Simulation summary

Compound, Symmetry, Method, Result
Cu3 F12 Np1 Rb2, C2, r²SCAN+U+rVV10, neptunium 5f occupation number per atom 3.7; centre of gravity of the occupied Np 5f states with respect to the top of the valence band -0.87 eV; fluorine 2p occupation number per atom 5.6; centre of gravity of the occupied F 2p states with respect to the top of the valence band -4.28 eV
Al1 B1 Ta1, Cmcm, r²SCAN, absolute value of the nuclear quadrupole coupling constant of aluminum 3.14 MHz; highest ν_NQR(Al) 0.909 MHz; main component Vzz of the EFG tensor at B 0.45 ×10²¹ V/m²; EFG asymmetry parameter η at the B site 0.75; absolute value of the nuclear quadrupole coupling constant of boron 0.446 MHz; highest ν_NQR(B) 0.243 MHz
Co2 Pd1 Ti5 Zr2, P4/mbm, r²SCAN, zirconium 4d occupation number per atom 3.2; centroid of the occupied Zr 4d PDOS (EF = 0) -1.54 eV; titanium 3d occupation number per atom 2.9; centroid of the occupied Ti 3d PDOS (EF = 0) -1.70 eV; cobalt 3d occupation number per atom 7.9; centroid of the occupied Co 3d PDOS (EF = 0) -2.35 eV
Pd2 Ti2 Zn1, P4/mbm, r²SCAN, maximum ρλ over the transport axes 26.2 ×10⁻¹⁶ Ω m²